First-principles data

ordered GeSe0.25S0.75 (space group P-1), Pt interstitial, an ordered alloy
functional: r2SCAN+rVV10
nearest-neighbour distance d_NN of Pt (neighbour: Ge), charge +2: 2.34 Å
nearest-neighbour distance d_NN of Pt (neighbour: S), charge 0: 2.31 Å